1. monoclinic ordered Hf0.5Ti0.5O2 (P2_1/c): r2SCAN crystallographic density Dx 7.02 g/cc, energy above the convex hull of competing phases 47 meV per atom, atomisation energy per atom 7.25 eV/atom; vs experiment: Hf0.5Ti0.5O2 (Pbcn): density = 7.21 g/cm³
2. cubic zinc niobium selenide (ZnNb4Se8) (F-43m): r²SCAN+rVV10 crystallographic density Dx 6.26 g/cc, energy above the convex hull of competing phases 32 meV per atom, atomisation energy per atom 4.85 eV/atom
3. orthorhombic Ti3CN2 (Immm): r2SCAN crystallographic density Dx 5.25 g/cc, energy above the convex hull of competing phases -1 meV per atom, atomisation energy per atom 6.86 eV/atom, D(EF) 0.36 per eV per atom
4. monoclinic KHgAuSnTe4 (C2): r2SCAN crystallographic density Dx 5.99 g/cc, energy above the convex hull of competing phases -4 meV per atom, atomisation energy per atom 2.56 eV/atom
5. orthorhombic tantalum nitride (Ta2N) (Pnnm): r2SCAN crystallographic density Dx 15.70 g/cc, energy above the convex hull of competing phases 31 meV per atom, atomisation energy per atom 7.90 eV/atom, D(EF) 0.39 per eV per atom; vs experiment: Ta2N (P63/mmc): cohesive energy = 7.98 eV per atom (atomization enthalpy at 298 K, thermochemical cycle); Ta2N (hexagonal, P63/mmc): density = 15600 kg/m³, or 15.6 g/cm³
6. Cu2CdSiSe3S (Cm): r2SCAN crystallographic density Dx 5.18 g/cc, energy above the convex hull of competing phases 7 meV per atom, atomisation energy per atom 3.52 eV/atom
7. cubic magnesium hafnium nitride (MgHf3N) (Pm-3m): r2SCAN crystallographic density Dx 10.79 g/cc, energy above the convex hull of competing phases 140 meV per atom, atomisation energy per atom 5.82 eV/atom, D(EF) 0.55 per eV per atom
8. Ca2NiCoN2 (P42/mnm): r2SCAN crystallographic density Dx 4.26 g/cc, atomisation energy per atom 4.58 eV/atom, D(EF) 0.233 per eV per atom
9. monoclinic Ca5Si2N6 (C2/m): PBEsol crystallographic density Dx 3.12 g/cc, energy above the convex hull of competing phases -23 meV per atom
10. Ru3Rh (R-3m): r2SCAN crystallographic density Dx 12.41 g/cc, atomisation energy per atom 6.00 eV/atom, D(EF) 0.99 per eV per atom
11. rhombohedral intermetallic YFe3 (R-3m): r2SCAN crystallographic density Dx 6.75 g/cc, energy above the convex hull of competing phases 28 meV per atom, atomisation energy per atom 4.52 eV/atom, D(EF) 0.58 per eV per atom
12. Pt2Te (P63/mmc): r2SCAN crystallographic density Dx 14.65 g/cc, energy above the convex hull of competing phases 65 meV per atom, atomisation energy per atom 4.73 eV/atom, D(EF) 0.50 per eV per atom